First-principles data

We ran r²SCAN+rVV10 on As1 S1 Th1 (P4/nmm) and found that its net magnetization is 0.00 μB/atom. When Zr2InC MAX phase is calculated with GGA-PBEsol, the phonon-limited resistivity along the most conductive direction at 300 K is 10.76 μΩ-cm, the ρ_max/ρ_min over crystal directions is 5.08, the resistivity due to phonon scattering at 77 K, calculated with Ziman's formula is 1.99 μΩ-cm, the temperature coefficient of resistivity (TCR) due to electron-phonon scattering at 300 K is 0.39 % per K, the Drude relaxation time at 300 K is 23.8 fs and the ħω_p (PBEsol) is 3.74 eV. When Ga1 In1 Te2 (Pm) is calculated with r²SCAN, the me* is 0.29 m_0. When PtZnSn (F-43m) (wavelength: 633, thickness: 10) is calculated with PBEsol, for the best-conducting or the mean polarisation (remark: above a zero of ε1 at 2.59 eV that is too damped to count), the lowest plasmon energy (best-conducting or mean polarization) is 14.30 eV. We ran r²SCAN+U on Cr1 F6 K2 Li1 (Fm-3m) and found that its formation enthalpy is -3.18 eV atom⁻¹. We ran HSE on Cl6 Cs2 Cu1 Mo1 (Fm-3m) and found that its formation enthalpy is -1.44 eV atom⁻¹. We ran r²SCAN on As2 Ca3 Li3 N1 (P31m) and found that its net magnetization is 0.00 μB/atom. When Cd2 La1 O6 Sb1 (P2_1) is calculated with r²SCAN, the formation enthalpy is -2.07 eV atom⁻¹. We ran GGA-PBEsol on B2 Co2 Cu1 Rh2 (Cmmm) and found that its formation enthalpy is -0.17 eV atom⁻¹. When Al1 Sb1 Se1 Zn1 (Pmn2_1) is calculated with a calculation of effective masses (r²SCAN on HSE06's structure, without spin-orbit coupling), the hole effective mass in the lightest direction is 0.13 m_0, the largest principal effective mass of holes is 11.71 m_0, the energy separation between the highest and second-highest valence bands at the VBM k-point is 1.04 eV, the closest approach in energy of the next band to the lowest conduction band in the vicinity of the CBM is 0.49 eV, the closest approach in energy of the top valence band to the next lower band around the VBM is 0.47 eV and the mean m* of the heavier charge carrier (r²SCAN) is 0.33 m_0. We ran r²SCAN on SmThB4C4 (P4/m) (remark: 4f moments left out) and found that its net magnetization is 0.00 μB/atom. When Al1 Mg2 Sb1 Te2 (Imm2) is calculated with r²SCAN+rVV10, the theoretical energy gap is 2.38 eV.